Computed values

We ran transition-state theory on rev-vdW-DF2//r2SCAN+rVV10 on the reaction Mo(NMe2)4 → Mo(NMe2)3* + NMe2* (Mo(NMe2)4 = tetrakis(dimethylamido)molybdenum) at a full inhibitor layer of aniline (bound by aniline → C6H6N* + ½ H2; 2.7 per nm²) on bare W(110) (1.48 nm² cell, gas at 10 Pa) (remark: not checked against measurements; from a constrained structure, not a true saddle; its electronic state is in doubt; the final products' energy is unknown; with estimated vibrations) and found that its log10(r_net / s⁻¹) per site at 150 °C, competing reactions neglected is -46.9, its log10(r_net / s⁻¹) per site at 250 °C, competing reactions neglected is -39.1 and its log10(r_net / s⁻¹) per site at 350 °C, competing reactions neglected is -33.8.
When the reaction N-H* + HfCl4 → N-HfCl3* + HCl at a full inhibitor layer of butanethiol (bound by BuSH + NH2* → C4H9S* + NH3; 3.8 per nm²), less one molecule per cell, on aminated monoclinic HfO2(001), with 3.8 bridging NH2 and 3.8 bridging OH per nm² (1.06 nm² cell, gas at 10 Pa) is calculated with transition-state theory on r2SCAN+rVV10 (remark: not checked against measurements; an unconfirmed saddle; the slab has a lower form; with estimated vibrations), the log10(r_net / s⁻¹) per site at 150 °C, competing reactions neglected is -13.5, the log10(r_net / s⁻¹) per site at 250 °C, competing reactions neglected is -8.4 and the log10(r_net / s⁻¹) per site at 350 °C, competing reactions neglected is -5.0.
When the reaction O-[C4H12NSi]* + Hf(NMe2)4 → O-Hf(NMe2)3* + [C4H12NSi]NMe2 (Hf(NMe2)4 = tetrakis(dimethylamido)hafnium) at a full inhibitor layer of bis(dimethylamino)dimethylsilane (bound by SiMe2(NMe2)2 + H* → SiC4H12N* + C2H7N; 2.8 per nm²) on wurtzite CoO(0001) with 5.7 bridging OH per nm² (a model of native cobalt oxide) (1.40 nm² slab cell, gas phase at 10 Pa) is calculated with transition-state theory on r2SCAN+rVV10 (remark: not checked against measurements; from a constrained structure, not a true saddle; other bonds change too; the final products' energy is unknown; with estimated vibrations), the log10(r_net / s⁻¹) per site at 150 °C, competing reactions neglected is -53.0, the log10(r_net / s⁻¹) per site at 250 °C, competing reactions neglected is -43.9 and the log10(r_net / s⁻¹) per site at 350 °C, competing reactions neglected is -37.7.
When the reaction WCl5 → WCl4* + Cl* on clean molybdenum (110) surface (1.12 nm² slab cell, gas phase at 10 Pa) is calculated with transition-state theory on optB88-vdW//r2SCAN+rVV10 (remark: r2SCAN+rVV10 missed its lab check on sticking probabilities; a lower path may exist; a structure isn't fully relaxed; with estimated vibrations), the log10(r_net / s⁻¹) per site at 150 °C, competing reactions neglected is 4.1, the log10(r_net / s⁻¹) per site at 250 °C, competing reactions neglected is 4.1, the log10(r_net / s⁻¹) per site at 350 °C, competing reactions neglected is 4.0 and the log10(r_net / s⁻¹) per site at 450 °C, competing reactions neglected is 4.0.